DFT results

crystal, system, theory, remark, result
gaseous Zr(OMe)2, name: dimethoxozirconium, ωB97M-V//ωB97X-D3(BJ), a ground state's spin is unsure; spin-contaminated, weight of Zr-centered 5s orbitals in the vertical-ionization hole orbital 55 %; weight of Zr-centered 4d orbitals in the vertical-ionization hole orbital 39 %; portion of the vertically ionised orbital falling outside the shells occupied in the free atoms 5 %; hole-orbital RMS radius (vertical ionisation) 1.8 Å
La in place of Hf at the 180° domain wall on (110) in polar orthorhombic (Pca21) Hf0.5Zr0.5O2, "with the tetragonal pattern reversed and the polar layers in register, cations ordered in planes that alternate along c, charge -1, defect at (0, 0, 0) of the non-polar parent's cell, one defect per 74 Å² of wall, wall moving with oxygen crossing the cation plane", r2SCAN+rVV10, "not checked against measurements; the wall slides freely from some places; depends on the cell's width; uncorrected for its images' field, which can attract the wall", "overall migration barrier of the domain wall past the defect in the easier direction 0.415 eV; largest overall uphill energy for the domain wall to get past the defect, harder of the two directions 0.470 eV"
monoclinic (P21/c) ZrO2 with Fe on 6.25% of the cation sites and compensating vacancies on 1.56% of the O sites, "stress-free, one quasi-random Zr30Fe2O63 cell", r2SCAN+rVV10, -, average transverse effective charge Z*T of Fe 3.68 e; average transverse effective charge Z*T of Zr 5.30 e; average transverse effective charge Z*T of O -2.64 e
C at the coincidence interface of Mo(110) with N-terminated TiN(111), "one solute atom per 0.98 nm², matched at 14:13 surface cells, rotated by 0.8°, TiN strained by 0.2% and -2.7%", r2SCAN, "this method missed its lab check; an idealized interface, with no sites tried inside the TiN; the fracture surfaces are metastable", "Rice-Wang change in work of separation per solute atom, solute on the Mo fracture surface (negative if embrittling) -0.69 eV; change in ideal work of separation per area, solute remaining on the Mo surface -0.11 J/m^2"